## HfZr3STe7 (space group P3m1)
MGGAC results
density of states within about 0.4 eV of the Fermi level: 0.188 states/eV per atom

## monoclinic ordered PtS$_{1.25}$Te$_{0.75}$ (space group Pm), +3% shear strain between [100] and [010]
LDA results
density of states within about 0.4 eV of the Fermi level: 0.296 states/eV per atom

## orthorhombic Hf3 Nb1 O8 (space group Cmmm), +2% uniaxial strain along [001]
r2SCAN results
remark: doubtful: a missing or small moment may come from starting with too little spin, or none
density of states within about 0.4 eV of the Fermi level: 0.407 states/eV per atom

## orthorhombic P1 Ta1 Ti1 (space group Pnma)
r2SCAN results
density of states within about 0.4 eV of the Fermi level: 0.379 states/eV per atom